First-principles data

## Cd5TeS4 (I-4), temperature: 300
Boltzmann equation in r2SCAN+rVV10 results
orientation-averaged phonon thermal conductivity at room temperature from r²SCAN Boltzmann transport calculations: 4.86 W/mK
lattice thermal conductivity along the least conductive direction at room temperature (dispersion-corrected r2SCAN): 4.26 W/mK
ratio of the largest to the smallest principal lattice thermal conductivity at room temperature in r2SCAN with van der Waals interactions: 1.21
mean relative phonon linewidth at room temperature (dispersion-corrected r2SCAN): 1.5 %
off-diagonal share of the lattice thermal conductivity at room temperature from r2SCAN Boltzmann transport: 2.19 %